Calculated properties

ωB97X-D3(BJ) predicts that gaseous AlH2(NMe3)⁺ (singlet, cation of: dihydrido(trimethylamine)aluminium) has a Hirshfeld charge on Al of 0.66 e, a Hirshfeld charge of each terminal hydrogen attached directly to the central aluminum of -0.12 e and a Hirshfeld charge on the trimethylamine ligand of 0.57 e.
ωB97X-D3(BJ) gives gaseous AlH(OMe) (name: hydrido(methoxo)aluminium) a Hirshfeld charge on Al of 0.40 e, a charge from Hirshfeld population analysis on the lone H bound to the central Al of -0.14 e, a Hirshfeld charge of the OMe group of -0.25 e, a Hirshfeld atomic spin population of aluminum of 0.79, a Hirshfeld spin population on the terminal H atom bonded to the central Al of 0.13 and a Hirshfeld spin on the OMe ligand of 0.08.
ωB97X-D3(BJ) gives gaseous AlMe2Et⁻ (doublet, anion of: ethyldimethylaluminium) (remark: the ion is at best metastable) a Hirshfeld charge on Al of 0.07 e, a Hirshfeld fragment charge per coordinated methyl group of -0.35 e, a Hirshfeld charge of the ethyl ligand of -0.36 e, a Hirshfeld atomic spin population of aluminum of 0.76, a Hirshfeld Nα − Nβ for each methyl ligand of 0.08 and a Hirshfeld spin density on the ethyl group of 0.08.
ωB97X-D3(BJ) predicts that gaseous Al(allyl)Me2⁻ (doublet, anion of: (allyl)dimethylaluminium) (remark: the ion is at best metastable) has a Hirshfeld charge on Al of 0.41 e, a sum of Hirshfeld atomic charges over the allyl ligand of -0.76 e, a Hirshfeld fragment charge per coordinated methyl group of -0.33 e, a Hirshfeld atomic spin population of aluminum of 0.09, a Hirshfeld spin population on the allyl ligand of 0.87 and a Hirshfeld Nα − Nβ for each methyl ligand of 0.01.
ωB97X-D3(BJ) gives gaseous AlCl(NiPr2)⁺ (singlet, cation of: chloro(diisopropylamido)aluminium) a Hirshfeld charge on Al of 0.71 e, a Hirshfeld charge on Cl of -0.07 e and a Hirshfeld charge on the diisopropylamido ligand of 0.36 e.
ωB97X-D3(BJ) predicts that gaseous AlMe2(NEtMe) (name: (ethylmethylamido)dimethylaluminium) has a Hirshfeld charge on Al of 0.56 e, a Hirshfeld fragment charge per coordinated methyl group of -0.19 e and a NMeEt ligand charge (Hirshfeld) of -0.18 e.
ωB97X-D3(BJ) gives gaseous Al(OEt)2⁻ (singlet, anion of: diethoxoaluminium) a Hirshfeld charge on Al of -0.11 e, a least positive Hirshfeld charge on one ethoxo ligand of -0.45 e and a most positive Hirshfeld charge on one ethoxo ligand of -0.44 e.
ωB97X-D3(BJ) predicts that gaseous AlEt2⁻ (singlet, anion of: diethylaluminium) has a Hirshfeld charge on Al of -0.16 e and a Hirshfeld partial charge of each Et group of -0.42 e.
ωB97X-D3(BJ) predicts that gaseous AlH3(CO)⁺ (doublet, in loosely held pieces, cation of: carbonyltrihydridoaluminium) has a Hirshfeld charge on Al of 0.62 e, a Hirshfeld q_min(H) of -0.08 e, a maximum Hirshfeld atomic charge q_max(H) of 0.09 e, a Hirshfeld atomic spin population of aluminum of 0.77, a lowest integrated spin density on a single H atom (Hirshfeld partitioning) of 0.02 and a maximum Hirshfeld Nα − Nβ on one H atom of 0.09.
ωB97X-D3(BJ) gives gaseous AlCl2Br⁺ (doublet, cation of: bromodichloroaluminium) a Hirshfeld charge on Al of 0.68 e, a Hirshfeld q_min(Cl) of -0.04 e, a maximum Hirshfeld atomic charge q_max(Cl) of 0.05 e, a Hirshfeld charge on Br of 0.30 e, a Hirshfeld atomic spin population of aluminum of 0.01 and a lowest integrated spin density on a single Cl atom (Hirshfeld partitioning) of 0.00.
ωB97X-D3(BJ) gives gaseous Al(NMe2)3⁻ (doublet, anion of: tris(dimethylamido)aluminium) (remark: the ion is at best metastable) a Hirshfeld charge on Al of 0.19 e, a Hirshfeld partial charge on each N(CH3)2 ligand of -0.39 e, a Hirshfeld atomic spin population of aluminum of 0.67 and a Hirshfeld spin on each dimethylamide ligand of 0.11.
ωB97X-D3(BJ) gives gaseous AlH2(NMe2) (name: (dimethylamido)dihydridoaluminium) a Hirshfeld charge on Al of 0.50 e, a Hirshfeld charge of each terminal hydrogen attached directly to the central aluminum of -0.16 e and a Hirshfeld charge on the NMe2 ligand of -0.18 e.
ωB97X-D3(BJ) gives gaseous AlHCl⁺ (singlet, cation of: chlorohydridoaluminium) a Hirshfeld charge on Al of 1.01 e, a Hirshfeld charge on H of -0.02 e and a Hirshfeld charge on Cl of 0.00 e.
ωB97X-D3(BJ) gives gaseous AlF3(NHMe2)⁺ (doublet, in loosely held pieces, cation of: (dimethylamine)trifluoroaluminium) a Hirshfeld charge on Al of 0.90 e, a Hirshfeld q_min(F) of -0.27 e, a maximum Hirshfeld atomic charge q_max(F) of -0.25 e, a Hirshfeld atomic spin population of aluminum of 0.00 and an unpaired spin population on each fluorine from Hirshfeld analysis of 0.00.
ωB97X-D3(BJ) gives gaseous Al(EtCp)Me2 (name: (ethylcyclopentadienyl)dimethylaluminium) a Hirshfeld charge on Al of 0.48 e, a Hirshfeld group charge of the ethyl-substituted Cp ligand of -0.04 e and a Hirshfeld fragment charge per coordinated methyl group of -0.23 e.
ωB97X-D3(BJ) gives gaseous AlMe2(GeH3)⁺ (doublet, cation of: (germyl)dimethylaluminium) a Hirshfeld charge on Al of 0.69 e, a Hirshfeld fragment charge per coordinated methyl group of -0.04 e, a Hirshfeld charge on the germyl ligand of 0.38 e, a Hirshfeld atomic spin population of aluminum of 0.23, a Hirshfeld Nα − Nβ for each methyl ligand of 0.08 and a Hirshfeld spin population on the germyl ligand of 0.62.